First-principles data

With optPBE-vdW, we obtain for a (1 1 0) slab of gallium(III) arsenate (GaAsO4) [C2221, No. 20] (5.0 Å thick) an E_vac − E_CBM of 4.97 eV.
Calculations on BeSe8 [P1, No. 1] (near configuration) with rev-vdW-DF2 yield a calculated HOMO-LUMO energy gap ΔEHL of 0.018 eV.
Calculations on gallium substituting for platinum in a sheet of platinum(IV) selenide (PtSe2) (1 in every 12 substituted) with GFN1-xTB (tight binding) yield a calculated largest eigenvalue gap in the neighborhood of the Fermi level of 1.021 eV and a calculated HOMO-LUMO energy gap ΔEHL of 0.000 eV.
With LDA, we obtain for the (110) surface of MgWRh2 [P4/mmm] (8.1 Å film) a vacuum work function of 4.80 eV.
With HSE06, we obtain for molybdenum substituting for vanadium (next to 4 Al and 8 V) in Al3V5 [C2/m, No. 12] (1 in every 20 substituted) an electronic DOS in a window of about ±0.4 eV centered on the Fermi energy of 0.495 states/eV per atom.
With PBEsol, we obtain for ordered CdS0.75Se0.25 [Pmn21, No. 31] an E_form of -0.62 eV per atom.
Calculations on ZnAgMgSr(11-20) [R3m, No. 160] (4.7 Å thick) with PBEsol yield a vacuum work function of 3.17 eV.
Calculations on the (100) surface of Ag4In5 [C2/m] (10.0 Å film) with PBEsol yield a vacuum work function of 4.14 eV.